Calculated properties

Compound	Symmetry	Method	Remark	Result
Pd6Ag5Al	Cmmm	DFT (r2SCAN)	-	free-carrier plasma frequency 5.44 eV; rms electron group velocity at EF 9.75 ×10⁵ m/s; λ × ρ0 16.6 ×10⁻¹⁶ Ω m²; ωp,min 5.29 eV; Drude plasma energy (maximum over directions) 5.57 eV; ρ × λ (best axis) 16.1 ×10⁻¹⁶ Ω m²
RhGa3	Cmcm	DFT (r2SCAN)	metallic, and in good metals electrons carry most of the heat	carrier thermal conductivity at 300 K according to the Wiedemann–Franz law 22 W/m·K; Pugh's ratio B/G 2.76; speed of sound (longitudinal) 4.49 km s⁻¹; transverse sound velocity 2.22 km s⁻¹; mean sound speed 2.49 km s⁻¹; Debye temperature θD 297 K; minimum lattice thermal conductivity κ_min 0.80 W/m·K
MgSnTeO6	P-31c	DFT (r2SCAN)	-	hole eff. mass (ab plane) 16 m_e; effective hole mass along the crystallographic c axis 3.1 m_e
Sc3In3ZrSe8	R-3m	r²SCAN+rVV10	-	volume 26 A^3/atom
Ba2CuGa7	P-4m2	DFT (r2SCAN)	-	Ga 4p orbital occupancy per atom 2.3; DOS-weighted average of E − EF over occupied Ga 4p states -3.02 eV
Rb4Zr6CCl18	C2/m	r²SCAN with spin–orbit coupling	-	SOC-induced valence-band spin splitting 0.00 meV; linear spin-splitting coefficient for holes 0.00 eV Å; spin splitting ΔCB 0.00 meV; conduction band spin splitting parameter αc 0.00 eV Å
HfRhPt2	P4/mmm	DFT (r2SCAN)	-	G-modulus 121 GPa; Young's modulus E 313 GPa; Poisson ratio 0.29; calculated density 17.8 g cm⁻³; B 250 GPa; elastic anisotropy (universal index) 0.25
Eu3AuO6	P-1	DFT (r2SCAN)	-	electron effective mass along an axis tilted 6 degrees from [1−10] 12 m_e
yttrium oxide fluoride	P21/c	DFT (r2SCAN)	-	valence-band separation Ev1 − Ev2 0.00 eV
LaCuZnGe2	I-4m2	DFT (r2SCAN)	-	free-carrier plasma frequency 3.62 eV; rms electron group velocity at EF 5.65 ×10⁵ m/s; λ × ρ0 22.9 ×10⁻¹⁶ Ω m²; ωp,min 3.61 eV; Drude plasma energy (maximum over directions) 3.63 eV; ρ × λ (best axis) 21.2 ×10⁻¹⁶ Ω m²
Cu2Sc2O5	Pna21	hybrid DFT (HSE06)	-	magnitude of the largest Cu magnetic moment within atomic spheres 0.72 μ_B; magnitude of the largest O magnetic moment within atomic spheres 0.15 μ_B
Cs4PuO5	I4	r²SCAN+rVV10 shifted to the HSE06 gap	-	static index of refraction (electronic only) 1.86; high-frequency dielectric constant ε∞ 3.47; refractive index n (λ = 589 nm) 1.91; long-wavelength Δn 0.084; Δn at 589 nm 0.085; Abbe number (νd) 27
ZnCrPuO6	P-31c	DFT (r2SCAN)	-	ΔEf -2.2 eV/atom
RbTl2NpCl8	P2/m	r²SCAN+rVV10	-	absolute local spin moment on Np including SOC 2.60 μ_B; total spin magnetic moment with spin-orbit coupling 1.88 μB per formula unit
NbBO4	I-4	DFT (r2SCAN)	-	magnitude of the B quadrupole coupling constant 0.0073 MHz; highest zero-field quadrupole resonance frequency of the B nuclei 0.0037 MHz; electric field gradient Vzz at O 7.01 ×10²¹ V/m²; quadrupole asymmetry parameter for oxygen 0.06; magnitude of the O quadrupole coupling constant 4.34 MHz; highest zero-field quadrupole resonance frequency of the O nuclei 1.30 MHz
Li2In2Te3S	C2	r²SCAN+rVV10	-	calculated SOC-corrected minimum direct gap 1.74 eV